Calculated properties

reaction Ir(EtCp)(cod)* → Ir(EtCp)* + cod* on Ir(111) precovered with 5.6 NH per nm², 1.61 nm² cell, cod: 1,5-cyclooctadiene / harmonic transition-state theory on rev-vdW-DF2 (remark: this method missed its lab check on clean surfaces' barriers; the layer has a lower arrangement that the search missed; the search may have missed a lower arrangement of the layer; the path may rise further; only an estimate, as no saddle converged; may be too fast, as any rise to the separated fragments isn't counted; DFT didn't follow the whole path) / log₁₀ of the forward rate constant kf (s⁻¹) at 200 °C: -11.6 / log₁₀ of the forward rate constant kf (s⁻¹) at 300 °C: -7.1 / log₁₀ of the forward rate constant kf (s⁻¹) at 400 °C: -4.0 / log₁₀ of the reaction probability per gas-surface collision at 300 °C, without blocking by the layer: -16.2
the reaction NiCp(NO)* + H* → Ni(NO)* + CpH* on Al-terminated NiAl(100) / harmonic transition-state theory on optB88-vdW//rev-vdW-DF2 (remark: the same calculation in rev-vdW-DF2 missed its lab check on barriers; an adsorbate's ring lies on the surface, and has nearly left its metal; only an estimate, as no saddle converged) / 200 °C forward rate constant per site at unit coverages, log10(k/s⁻¹): -9.5 / 300 °C forward rate constant per site at unit coverages, log10(k/s⁻¹): -5.5 / 400 °C forward rate constant per site at unit coverages, log10(k/s⁻¹): -2.6
reaction Mo(CH3NCH2)(N(CH3)2)3* → Mo(N(CH3)2)3* + CH3NCH2* on Mo/Si-terminated tetragonal MoSi2(110) / harmonic transition-state theory on rev-vdW-DF2 (remark: this method missed its lab check on barriers) / log₁₀ of the forward rate constant kf (s⁻¹) at 200 °C: 3.2 / log₁₀ of the forward rate constant kf (s⁻¹) at 300 °C: 5.0 / log₁₀ of the forward rate constant kf (s⁻¹) at 400 °C: 6.3 / log10 of the reverse rate coefficient in s⁻¹ per surface site at 300 °C, for unit coverages of the reacting species: -4.3
adsorbed H2O → adsorbed OH + adsorbed H on Ru(10-15) bearing 1.2 adsorbed chd per nm², 1.69 nm² cell, chd: 1,3-cyclohexadiene / harmonic transition-state theory on RPBE//rev-vdW-DF2 / log₁₀ of the forward rate constant kf (s⁻¹) at 200 °C: 7.0 / log₁₀ of the forward rate constant kf (s⁻¹) at 300 °C: 8.0 / log₁₀ of the forward rate constant kf (s⁻¹) at 400 °C: 8.7 / log10 of the reverse rate coefficient in s⁻¹ per surface site at 300 °C, for unit coverages of the reacting species: 0.9
the reaction BH3* + Cl* → BH2* + HCl* on Rh(211) precovered with 5.6 Cl per nm², 1.07 nm² cell / harmonic transition-state theory on RPBE//rev-vdW-DF2 (remark: the layer rearranges into a higher form than its reference, and a lower one may exist) / 200 °C forward rate constant per site at unit coverages, log10(k/s⁻¹): 10.2 / 300 °C forward rate constant per site at unit coverages, log10(k/s⁻¹): 10.8 / 400 °C forward rate constant per site at unit coverages, log10(k/s⁻¹): 11.2 / log10 of the reverse rate coefficient in s⁻¹ per surface site at 300 °C, for unit coverages of the reacting species: 8.6
reaction MoO2(acac)2* → MoO(acac)2* + O* on Mo(321) precovered with 5.4 Si per nm², 1.67 nm² cell, acac: acetylacetonate / harmonic transition-state theory on optB88-vdW//rev-vdW-DF2 (remark: the same calculation in rev-vdW-DF2 missed its lab check on clean surfaces' barriers; may be too fast, as any rise to the separated fragments isn't counted) / log₁₀ of the forward rate constant kf (s⁻¹) at 200 °C: 10.8 / log₁₀ of the forward rate constant kf (s⁻¹) at 300 °C: 11.0 / log₁₀ of the forward rate constant kf (s⁻¹) at 400 °C: 11.2 / log₁₀ of the surface reaction probability per collision from the gas phase at 300 °C: 0.0
reaction Al(N(CH3)2)2* + CuI* → Al(N(CH3)2)2I* + Cu* on Al/Cu-terminated θ-CuAl2(101) / harmonic transition-state theory on optB88-vdW//rev-vdW-DF2 (remark: the same calculation in rev-vdW-DF2 missed its lab check on barriers; the surface itself rearranges) / 200 °C forward rate constant per site at unit coverages, log10(k/s⁻¹): 11.6 / 300 °C forward rate constant per site at unit coverages, log10(k/s⁻¹): 11.7 / 400 °C forward rate constant per site at unit coverages, log10(k/s⁻¹): 11.8 / log10 of the reverse rate coefficient in s⁻¹ per surface site at 300 °C, for unit coverages of the reacting species: 8.7
reaction (Cp)* → cyclo[CCHCHCHCH]* + H* on Al-terminated D023-ZrAl3(110) / harmonic transition-state theory on optB88-vdW//rev-vdW-DF2 (remark: the same calculation in rev-vdW-DF2 missed its lab check on barriers) / log₁₀ of the forward rate constant kf (s⁻¹) at 200 °C: 0.5 / log₁₀ of the forward rate constant kf (s⁻¹) at 300 °C: 2.7 / log₁₀ of the forward rate constant kf (s⁻¹) at 400 °C: 4.2 / log10 of the reverse rate coefficient in s⁻¹ per surface site at 300 °C, for unit coverages of the reacting species: 3.8
splitting of adsorbed CoH(PF3)4 into adsorbed Co(PF3)4 and one hydrogen adatom on Si-terminated CoSi2(111) with silicon predeposited at an areal density of 6.1 atoms/nm², slab cell with a surface area of 1.49 nm² / harmonic transition-state theory on RPBE//rev-vdW-DF2 (remark: the barrier may be too low, as DFT didn't follow the whole path; the reactant is unbound in this method, so this means little) / log₁₀ of the forward rate constant kf (s⁻¹) at 200 °C: 7.5 / log₁₀ of the forward rate constant kf (s⁻¹) at 300 °C: 8.4 / log₁₀ of the forward rate constant kf (s⁻¹) at 400 °C: 9.0
the reaction SiHCl3* → SiHCl2* + Cl* on Si-terminated Mo3Si(110) precovered with 3.7 PF3 per nm², 1.35 nm² cell / harmonic transition-state theory on optB88-vdW//rev-vdW-DF2 (remark: the same calculation in rev-vdW-DF2 missed its lab check on clean surfaces' barriers; a lower path, on which other bonds change too, may exist) / log₁₀ of the forward rate constant kf (s⁻¹) at 200 °C: 4.3 / log₁₀ of the forward rate constant kf (s⁻¹) at 300 °C: 5.6 / log₁₀ of the forward rate constant kf (s⁻¹) at 400 °C: 6.6 / log10 of the reverse rate coefficient in s⁻¹ per surface site at 300 °C, for unit coverages of the reacting species: 4.3